{"compound": "a free-standing (-101) film of 8 cation layers cut from monoclinic (P21/c) Hf0.5Zr0.5O2", "system": "Hf and Zr in alternate planes, at +1.5% biaxial strain, bare", "method": "LDA on r²SCAN+rVV10 geometries", "remark": "not checked against measurements", "surface energy (mean of both faces, relative to the equally strained crystal) [J/m²]": 1.49, "energy relative to the bulk monoclinic (P21/c) phase without strain [meV per cation]": 458.6, "energy of the equally strained crystal that it was cut from relative to the bulk monoclinic (P21/c) phase without strain [meV per cation]": 40.0, "magnitude of the difference between its faces' vacuum levels [eV]": 0.00}
{"compound": "slab model of the tetragonal ZrO2 (110) surface (P42/nmc, free-standing, 6 cation layers)", "system": "2 adsorbed HF per face per 26 Å² surface unit cell, indices based on a 3.6 × 3.6 × 5.2 Å unit cell", "method": "r²SCAN+rVV10", "remark": "not checked against measurements", "surface energy (mean of both faces, relative to the crystal and free HF at 0 K) [J/m²]": -1.00, "energy relative to the bulk monoclinic (P21/c) phase and free HF at 0 K [meV per cation]": -215.0, "energy of the crystal that it was cut from relative to the bulk monoclinic (P21/c) phase [meV per cation]": 60.9, "energy change from the bare film (per HF taken up, negative if favorable) [eV]": -2.592}
{"compound": "slab model of the orthorhombic Pbcn HfO2 (100) surface (free-standing, 6 cation layers)", "system": "1 adsorbed HF per face per 30 Å² surface unit cell, indices based on a 4.9 × 5.7 × 5.2 Å unit cell", "method": "PBEsol on r²SCAN+rVV10 geometries", "remark": "not checked against measurements", "surface energy (mean of both faces, relative to the crystal and free HF at 0 K) [J/m²]": 0.60, "energy relative to the bulk monoclinic (P21/c) phase and free HF at 0 K [meV per cation]": 318.9, "energy of the crystal that it was cut from relative to the bulk monoclinic (P21/c) phase [meV per cation]": 133.1, "energy change from the bare film (per HF taken up, negative if favorable) [eV]": -2.466}